Task: estimate the collision-limit rate theory on ωB97M-V//ωB97X-D3(BJ) result for the gas-phase ligand exchange MoO2Br2 + AlCl3 → MoO2BrCl + AlBrCl2 (remark: not checked against measurements; no saddle was found, and the real rate may be far lower).
Answer: upper limit to log10 of the reaction efficiency k/k_coll at 100 °C (high-pressure limit) -0.3, upper limit to log10 of the reaction efficiency k/k_coll at 200 °C (high-pressure limit) -0.2, upper limit to log10 of the reaction efficiency k/k_coll at 300 °C (high-pressure limit) -0.2 and upper limit to log10 of the reaction efficiency k/k_coll at 400 °C (high-pressure limit) -0.2

Q: What does collision-limit rate theory on ωB97M-V//ωB97X-D3(BJ) give for the gas-phase ligand exchange SnCl2 + BH3 → SnHCl + BH2Cl (remark: not checked against measurements; no saddle was found, and the real rate may be far lower)?
A: The upper limit to log10 of the reaction efficiency k/k_coll at 100 °C (high-pressure limit) is -6.1, the upper limit to log10 of the reaction efficiency k/k_coll at 200 °C (high-pressure limit) is -4.7, the upper limit to log10 of the reaction efficiency k/k_coll at 300 °C (high-pressure limit) is -3.8 and the upper limit to log10 of the reaction efficiency k/k_coll at 400 °C (high-pressure limit) is -3.1.

Q: What does collision-limit rate theory on ωB97M-V//ωB97X-D3(BJ) give for the gas-phase formation of Cu(CH₃O) and HI from CuI and CH₃OH by protonolysis (remark: this method missed its lab check on rates; no saddle was found, and the real rate may be far lower)?
A: The upper limit to log10 of the reaction efficiency k/k_coll at 100 °C (high-pressure limit) is -24.3, the upper limit to log10 of the reaction efficiency k/k_coll at 200 °C (high-pressure limit) is -19.2, the upper limit to log10 of the reaction efficiency k/k_coll at 300 °C (high-pressure limit) is -15.8 and the upper limit to log10 of the reaction efficiency k/k_coll at 400 °C (high-pressure limit) is -13.5.

Q: What does collision-limit rate theory on ωB97M-V//ωB97X-D3(BJ) give for the gas-phase ligand exchange Ti(N(CH3)2)2Cl2 + AlH3 → TiH(N(CH3)2)Cl2 + AlH2(N(CH3)2) (remark: not checked against measurements; no saddle was found, and the real rate may be far lower; the pair may be trapped as a complex)?
A: The upper limit to log10 of the reaction efficiency k/k_coll at 100 °C (high-pressure limit) is -2.0, the upper limit to log10 of the reaction efficiency k/k_coll at 200 °C (high-pressure limit) is -1.3, the upper limit to log10 of the reaction efficiency k/k_coll at 300 °C (high-pressure limit) is -0.8 and the upper limit to log10 of the reaction efficiency k/k_coll at 400 °C (high-pressure limit) is -0.5.

Task: estimate the collision-limit rate theory on ωB97M-V//ωB97X-D3(BJ) result for the gas-phase ligand exchange Ti(CH3)Cl3 + AlH3 → TiH(CH3)Cl2 + AlH2Cl (remark: not checked against measurements; no saddle was found, and the real rate may be far lower).
Answer: upper limit to log10 of the reaction efficiency k/k_coll at 100 °C (high-pressure limit) -1.3, upper limit to log10 of the reaction efficiency k/k_coll at 200 °C (high-pressure limit) -0.8, upper limit to log10 of the reaction efficiency k/k_coll at 300 °C (high-pressure limit) -0.5 and upper limit to log10 of the reaction efficiency k/k_coll at 400 °C (high-pressure limit) -0.3

Q: What does ωB97M-V//ωB97X-D3(BJ) give for the gas-phase reaction Al(CH3CH(CH3)O)(CH3)2 + Si(OH)2(OSiH3)2 → Al(OSi(OH)(OSiH3)2)(CH3)2 + CH3CH(CH3)OH (second reactant: a molecular model of a geminal silanol; surface modeled: silica) (remark: not checked against measurements; no saddle was found, and the real rate may be far lower; the pair has a much lower bound form, so the molecule may stay on the site instead)?
A: The upper limit to log10 of the reaction efficiency k/k_coll at 400 °C (high-pressure limit) is -0.1.

Task: estimate the collision-limit rate theory on ωB97M-V//ωB97X-D3(BJ) result for the metathesis reaction TaI₅ + BH₃ → TaHI₄ + BH₂I in the gas phase (remark: not checked against measurements; no saddle was found, and the real rate may be far lower; one step's saddle wasn't found in DFT).
Answer: upper limit to log10 of the reaction efficiency k/k_coll at 100 °C (high-pressure limit) -1.1, upper limit to log10 of the reaction efficiency k/k_coll at 200 °C (high-pressure limit) -0.7, upper limit to log10 of the reaction efficiency k/k_coll at 300 °C (high-pressure limit) -0.4 and upper limit to log10 of the reaction efficiency k/k_coll at 400 °C (high-pressure limit) -0.3

Q: What does collision-limit rate theory on ωB97M-V//ωB97X-D3(BJ) give for the gas-phase ligand-exchange pathway from Ni(tmeda)Cl₂ + AlH(CH₃)₂ to NiH(tmeda)Cl + Al(CH₃)₂Cl (tmeda: tetramethylethylenediamine) (remark: not checked against measurements; no saddle was found, and the real rate may be far lower; a ground state's spin is unsure)?
A: The upper limit to log10 of the reaction efficiency k/k_coll at 200 °C (high-pressure limit) is -0.1, the upper limit to log10 of the reaction efficiency k/k_coll at 300 °C (high-pressure limit) is -0.1 and the upper limit to log10 of the reaction efficiency k/k_coll at 400 °C (high-pressure limit) is -0.1.

Q: What does collision-limit rate theory on ωB97M-V//ωB97X-D3(BJ) give for the gas-phase formation of ScCl₂I and HCl from ScCl₃ and HI by protonolysis (remark: this method missed its lab check on rates; no saddle was found, and the real rate may be far lower)?
A: The upper limit to log10 of the reaction efficiency k/k_coll at 100 °C (high-pressure limit) is -1.4, the upper limit to log10 of the reaction efficiency k/k_coll at 200 °C (high-pressure limit) is -1.1, the upper limit to log10 of the reaction efficiency k/k_coll at 300 °C (high-pressure limit) is -0.9 and the upper limit to log10 of the reaction efficiency k/k_coll at 400 °C (high-pressure limit) is -0.7.

Task: estimate the collision-limit rate theory on ωB97M-V//ωB97X-D3(BJ) result for the gas-phase protolysis Ir(acac)(cod) + CH3OH → Ir(CH3O)(cod) + Hacac (Hacac: acetylacetone (enol), acac: acetylacetonate, cod: 1,5-cyclooctadiene) (remark: this method missed its lab check on rates; no saddle was found, and the real rate may be far lower).
Answer: upper limit to log10 of the reaction efficiency k/k_coll at 100 °C (high-pressure limit) -19.7, upper limit to log10 of the reaction efficiency k/k_coll at 200 °C (high-pressure limit) -15.2, upper limit to log10 of the reaction efficiency k/k_coll at 300 °C (high-pressure limit) -12.3 and upper limit to log10 of the reaction efficiency k/k_coll at 400 °C (high-pressure limit) -10.2

Task: estimate the collision-limit rate theory on ωB97M-V//ωB97X-D3(BJ) result for the gas-phase oxidative addition CoCp(CO) + SiH4 → CoH(SiH3)Cp(CO) (remark: this method missed its lab check on rates; no saddle was found, and the real rate may be far lower; needs a change of spin, so may be far slower; may be far slower at low pressure).
Answer: log10 of an upper bound on the reaction probability per collision (300 °C, singlet path, high-pressure limit) -0.1 and log10 of an upper bound on the reaction probability per collision (400 °C, singlet path, high-pressure limit) -0.4

Task: estimate the collision-limit rate theory on ωB97M-V//ωB97X-D3(BJ) result for the gas-phase reaction HfI4 + SiH3OSiOSiH3 → Hf(SiI(OSiH3)2)I3 (second reactant: a molecular model of a twofold Si, which is a silylene; surface modeled: silica) (remark: not checked against measurements; no saddle was found, and the real rate may be far lower; the new group bends back onto the metal, which a surface may not allow; one step's saddle wasn't found in DFT; the bond is only partly broken in the product).
Answer: upper limit to log10 of the reaction efficiency k/k_coll at 200 °C (high-pressure limit) -0.3, upper limit to log10 of the reaction efficiency k/k_coll at 300 °C (high-pressure limit) -1.0 and upper limit to log10 of the reaction efficiency k/k_coll at 400 °C (high-pressure limit) -1.7